First-principles data

When a surface monovacancy on (310)-oriented bcc Mo (bulk-terminated surface) is calculated with PBEsol (remark: not checked against measurements), the formation energy, with the bulk as the reference state is 0.37 eV.
When (O2)_i in a-InGaZnO4 (270 K/ps quench) (at a void-edge site hosting molecular O2 (S = 1) at q = 0, neither O coordinated to a metal, EF = EC, O2 gas reference) is calculated with HISS (remark: a learned potential made the glass; not checked against measurements, and a related check on crystals missed; without dispersion; one site in one model), the energy required to form the defect in charge state 0 is 0.73 eV.
We ran optB88-vdW//rev-vdW-DF2 on adsorbed Al atom on Ru(10-15) (remark: the same calculation in rev-vdW-DF2 missed its lab check) and found that its E_f vs. bulk Al is -1.89 eV.